N1 Nb1 (space group No. 225), uniaxial tension along [111] superimposed on a constant hydrostatic pressure of 4 GPa, other stress components relaxed, stress and strain relative to the hydrostatic state; DFT (PBEsol) (remark: not checked against measurements; in r2SCAN the structure is unstable, or nearly so, even before it's strained; another distortion may set in much earlier; earlier instabilities weren't tested); ideal tensile strength σ_ideal at the first Cauchy stress maximum 107.4 GPa; engineering tensile strain at peak stress 52.5 %
Ni2Si (space group Pnma), Co2Si-type structure, axes b < a < c, in tension along [001], other stresses relaxed; r2SCAN meta-GGA (remark: this method missed its lab check); ideal tensile strength σ_ideal at the first Cauchy stress maximum 16.2 GPa; ideal strength normalized by Young's modulus 0.064
Al1 P1 (space group No. 216), under uniaxial tension along [100], all other stress components relaxed; r2SCAN meta-GGA (remark: this method missed its lab check; in r2SCAN an instability sets in before the peak); ideal tensile strength σ_ideal at the first Cauchy stress maximum 34.6 GPa; ideal strength normalized by Young's modulus 0.369
F1 Li1 (space group No. 225), under uniaxial tension along [111], all other stress components relaxed; r2SCAN meta-GGA (remark: this method missed its lab check; in r2SCAN an instability sets in before the peak); ideal tensile strength σ_ideal at the first Cauchy stress maximum 38.3 GPa; ideal strength normalized by Young's modulus 0.234
BAs (space group F-43m), under a constant hydrostatic pressure of 4 GPa, in tension along [100], other stresses relaxed, stress and strain counted from the hydrostatic state; DFT (PBEsol) (remark: not checked against measurements); ideal tensile strength σ_ideal at the first Cauchy stress maximum 55.6 GPa; engineering tensile strain at peak stress 30 %
A1 (fcc) Cu as an ideal crystal, normal tension on (771) at 0 K, lateral lattice clamped, no shear, smallest repeating cell (slip-free); RPBE (remark: not checked against measurements); theoretical strength σth (maximum normal stress in tension) 16.6 GPa
GeTe (space group R3m), polar rhombohedral structure, in tension along [2-1-13], other stresses relaxed; r2SCAN meta-GGA (remark: this method missed its lab check; the functionals may not fail in the same way); ideal tensile strength σ_ideal at the first Cauchy stress maximum 1.33 GPa; ideal strength normalized by Young's modulus 0.047